Simulation summary

crystal, symmetry, case, functional, remark, result
TS of the protolysis HfI₄(g) + (CH₃)₃CNH₂(g) → Hf((CH₃)₃CNH)I3(g) + HI(g), -, singlet pathway, ωB97X-D3(BJ), -, H-I distance (forming bond) 1.66 Å; H-I Mayer bond order (forming bond) 0.82
polar Pca2_1 ZrO₂(001) slab between the Ti faces of two TiN(111) electrodes shorted together, -, "8 cation planes thick, rock-salt TiN strained to fit the film, abrupt single-domain model, polarization counted from cubic fluorite, with 1/2 F added for each outermost cation at its top interface, polarized toward the top interface", spin-polarized r2SCAN+rVV10 on geometries relaxed without spin, not checked against measurements; includes any change in the interface's reconstruction, "energy change from the stoichiometric interface (relative to F2 at 0 K, uncorrected) -5.08 eV per F added"
bare β-Si3N4(0001), -, "F atom (in C4F5; bonded to C; F-C 1.29 Å; one of 3 alike) of reacted octafluorocyclobutane (split into C4F5 (on N and Si) and 3 × F (on Si)), coverage 0.67 per nm²", HSE06 ΔSCF on r2SCAN+rVV10 geometries, "its lab check passed, but had no case like this; the surface is metastable, as it has a lower form; other products may be lower", "core-level F 1s binding energy (from the vacuum level of the adsorbate-free surface, calibrated to one measured line) 694.09 eV"
diamond cubic Si, -, "Fᵢ-Se(Si), charge 0, spin 1/2, about Cs symmetry, nucleus: Si with 4 Si at 2.34 to 2.36 Å, 5.79 Å from the atom with the most spin, mean of 2 alike", HSE06, probably depends on the cell's size; sensitive to the k-mesh; the isotropic part lacks core polarization, isotropic ²⁹Si hyperfine coupling a -16.3 MHz; axial ²⁹Si hyperfine coupling b (A∥ = a + 2b) -0.20 MHz
alpha-Al2O3, R-3c, "Tc on Al's site, charge +3, spin 1/2, about C1 symmetry, nucleus: O with 3 Al at 1.92 to 2.10 Å and 1 Tc at 1.97 Å, 1.97 Å from the atom with the most spin", HSE06, -, principal ¹⁷O hyperfine value (smallest in size) 2.88 MHz; principal ¹⁷O hyperfine value (middle in size) 4.31 MHz; principal ¹⁷O hyperfine value (largest in size) -22.1 MHz; core-polarization part of the isotropic ¹⁷O hyperfine coupling 5.62 MHz
HfSiO4, I41/amd, "Ti on Hf's site, net spin 0 μB at charge 0 and 1 μB at charge -1", HISS, such values missed their lab check, vertical emission energy if radiative (electron capture at charge 0) 3.23 eV; vertical photoionization energy (electron release from charge -1) 5.33 eV; vertical emission energy if radiative (hole capture at charge -1) 2.88 eV; vertical photoionization energy (hole release from charge 0) 4.98 eV
melt-quenched amorphous InGaZnO₄ (quench rate 270 K/ps), -, "O atom (bonded to 2 In, 1 Ga and 1 Zn; 3.53 Å from the defect) at an O vacancy with one H 3.5 Å away (charge -1; as H on metal; the missing O was bonded to 1 In and 3 Zn; the metals nearest to the vacant site are In at 1.6 Å, In at 1.8 Å, Zn at 2.0 Å, Zn at 3.6 Å and In at 3.9 Å)", LAK on r2SCAN geometries, "such values missed their lab check; a learned potential made the glass; metals trap two of the electrons, and in HSE06 such forms are almost never as stable as charge +1; includes a lasting rearrangement of the glass", quadrupole coupling C_Q of ¹⁷O -3.57 MHz
wurtzite GaN, P6₃mc, "Mn(Ga)-Ca(Ga), charge -1, spin 2, about Cs symmetry, nucleus: Ga with 4 N at 1.90 to 1.96 Å, 3.29 Å from the atom with the most spin, mean of 2 alike", DD-PBE0 on HSE06 geometries, the isotropic part lacks core polarization, isotropic ⁶⁹Ga hyperfine coupling a 12.0 MHz; axial ⁶⁹Ga hyperfine coupling b (A∥ = a + 2b) 0.73 MHz
Al diffusion along the coherent interface of Cu(111) with two sheets of h-BN, -, "matched at 1:1 surface cells, rotated by 0°, BN strained by 0.7% and 0.7%", r2SCAN+rVV10, the same calculation in r2SCAN missed its lab check; an idealized interface, "activation energy including any defect formation (along [-101]) 1.76 eV; activation energy including any defect formation (along [1-21]) 1.76 eV; activation energy in the easiest direction minus the bulk's -0.25 eV; activation energy in the easiest direction minus the bulk's, plus the segregation energy -0.33 eV"
α-Ga₂O₃, -, "point defect As(O), net charge +5, off-centre As in the optimised geometry, akin to an interstitial with an adjacent vacancy", HSE06, "rough, as a distortion around the defect is nearly unstable", on-site force constant of As (softest direction) 14.8 eV/Å²; on-site force constant of As (intermediate direction) 25.5 eV/Å²; on-site force constant of As (stiffest direction) 34.2 eV/Å²
glassy MgSiO₃, -, "reaction Mg-O + H2 → Mg-H + H-O of one molecule with one Mg-O bond, for a single typical 1.99 Å bond, target Mg 5-fold coordinated by O, leaving O attached to 1 Si and 2 Mg at 121° and 145° to the bond", PBE0-D3(BJ) on r2SCAN+rVV10 geometries, a learned potential made the glass; the attacked bond doesn't fully break, calculated gap of the cell at Γ (in the product) 5.27 eV
single interstitial Y atom in a-Ti₃₇Al₂₇C₃₆, -, "relaxed from the largest voids, site-averaged", r²SCAN, not checked against measurements; a learned potential made the glass, solution energy (against bulk Y) -0.10 eV
otherwise bare InN(112̄0), -, "reaction H2O(g) + CH3* → OH* + CH4(g) (exchange with a surface group; the molecule's H atom bonds to the surface group's C atom, and the rest of the molecule stays on the surface) at a surface In atom, N-H at a neighbouring site, 1.40 nm² periodic surface cell", r2SCAN+rVV10, -, zero-point correction to the activation barrier (from the adsorbed state) -0.13 eV; zero-point correction to the transition-state energy (relative to the separated reactants) -0.03 eV; zero-point correction to the adsorption energy before reaction 0.10 eV; zero-point correction to the reaction energy (from the separated reactants to the separated products) 0.03 eV
"thermal ALD of RuSi on Ru/Si-terminated CsCl-type RuSi(110) from Ru(dmbd)(CO)3, then SiHCl3, then H2", -, "doses: 10 Pa for 2 s then 100 Pa for 10 s then 100 Pa for 10 s, with 5 s purges, dmbd: 2,3-dimethylbutadiene", a mean-field microkinetic model on r2SCAN+rVV10//rev-vdW-DF2 (worse than guessing on published processes), "this model missed its lab check; growth from the precursor alone may be false; the model has no sink for the precursor's carbon, so any that stays limits growth; some by-products' volatility is assumed; no growth of RuSi; that may be false, as this functional puts deposition too far uphill", net Ru growth per cycle (200 °C) 0.00 atoms/nm²; net Si growth per cycle (200 °C) 0.00 atoms/nm²
4H-SiC, P6₃mc, "Ti(Si)-Mg(Si), 4H polytype, charge 0, C1 symmetry, local vibrational mode: the 3rd highest of 4, mostly of atoms other than the defect's Mg, in a phonon gap", r²SCAN, "its lab check passed, but had no case like this; the ground state's spin is unsure", harmonic wavenumber 659 cm-1; harmonic wavenumber (²⁶Mg in place of ²⁴Mg at the defect's Mg) 658 cm-1; harmonic wavenumber (¹³C in place of ¹²C at a C 2.12 Å from the defect's Mg) 644 cm-1
AlI₃ adsorbate on the Al termination of θ-CuAl₂(001) with an existing chlorine adlayer of 8.2 atoms nm⁻², -, surface cell area 1.46 nm², optB88-vdW//rev-vdW-DF2, "the same calculation in rev-vdW-DF2 missed its lab check on clean surfaces; the surface itself rearranges; the layer rearranges into a higher form than its reference, and a lower one may exist; an adsorbed state may be short-lived; it binds differently on the clean surface", change in adsorption energy from the clean surface (positive if weaker) 1.01 eV
"OH/H-terminated AlN(101̄0) (one OH on each surface Al, one H on each surface N)", -, "band of the C-H stretch of CH3 bonded to N (the 3rd highest in wavenumber of 3 such; one mode per cell) at the reacting site after the step O-H* + Hf(NMe2)4 → O-Hf(NMe2)3* + HNMe2, cell area 0.9 nm²", PBEsol, the product may have lower forms, harmonic wavenumber 2838 cm-1
MoN(PF₃)* dissociation to MoN* + PF₃* on β-Mo₂N(001) (Mo/N termination), -, -, harmonic transition-state theory on r2SCAN+rVV10//rev-vdW-DF2, the same calculation in rev-vdW-DF2 missed its lab check on barriers; a ligand is bound by another atom than usual; no saddle was found on the path, log10 of the forward rate constant in s⁻¹ (200 °C) 7.4; log10 of the forward rate constant in s⁻¹ (300 °C) 8.6; log10 of the forward rate constant in s⁻¹ (400 °C) 9.4
one Mo atom on a free-standing octahedral (1T) PtS₂ monolayer missing one S atom from the upper face and a nearest S atom from the lower face, -, -, rev-vdW-DF2 on r2SCAN+rVV10 geometries, "not checked against measurements; the empty opening is metastable; assumes that the spin changes freely; leaving the opening costs more; at its deepest site the atom has taken the place of one Pt, which it pushed off; a lower state that displaces an atom of the sheet isn't counted", barrier to pass through the sheet from its deepest site 1.17 eV
a free-standing (0001) film of 7 cation layers cut from wurtzite (P63mc) ZnO, -, "2×2 cell, with 2 × (OH⁻ added on the positive face and H⁺ added on the negative face) per 36 Å² cell", r2SCAN+rVV10, the same calculation in HSE06 missed its lab check; sensitive to the arrangement of H; the k-mesh can miss a band edge, "ionisation energy (from the bulk band edge, polarization's positive face) 4.37 eV; ionisation energy (from the bulk band edge, polarization's negative face) 4.79 eV"
amorphous In-Ga-Zn oxide (In:Ga:Zn = 5:1:6), -, "O atom (bonded to 1 In and 2 Zn; 3.55 Å from the defect) at an O vacancy (charge 0; the missing O was bonded to 2 In and 2 Zn; nearest metals In at 1.8 Å, In at 1.9 Å, Zn at 2.0 Å, Zn at 2.6 Å and Ga at 3.7 Å)", LAK on r2SCAN geometries, such values missed their lab check; a learned potential made the glass, quadrupole coupling C_Q of ¹⁷O 2.43 MHz
"NiCl adsorbed on the Si-precovered (2.6 nm⁻²), Ni/Si-terminated (111) surface of NiSi", -, surface cell area 1.16 nm², RPBE//rev-vdW-DF2, the same calculation in rev-vdW-DF2 missed its lab check on clean surfaces, "formation energy (against Ni(s), HCl(g) and H2(g)) -1.28 eV; change in adsorption energy from the clean surface (positive if weaker) 0.34 eV"
CF₂ adsorbed on an α-cristobalite SiO₂(101) slab carrying 4.9 NH₂ per nm², -, "coverage 0.61 per nm², reacted: CH2NF2 (with NH2 from the surface, on Si)", rev-vdW-DF2//r2SCAN+rVV10, "not checked against measurements; the surface is metastable, as it has a lower form; other products may be lower", reactive adsorption energy from the gas (negative if exothermic) -2.00 eV
wurtzite-phase GaN (0001) layer between two grounded W-terminated WN (0001) contacts, -, "8 cation planes thick, NiAs-type WN strained to fit the film, single domain", PBEsol in Quantum ESPRESSO on r2SCAN+rVV10 geometries, "the same calculation in HSE06 missed its lab check; an interface reacted; carriers spilled into the film in r2SCAN+rVV10, so barriers and fields reflect a pinned band edge, not the interface; in GaN, electron barriers came out too high and hole barriers too low", electron barrier (interface that the polarization points away from) -0.47 eV; electron barrier (interface that the polarization points toward) 0.06 eV; hole barrier (interface that the polarization points away from) 2.38 eV; hole barrier (interface that the polarization points toward) 1.86 eV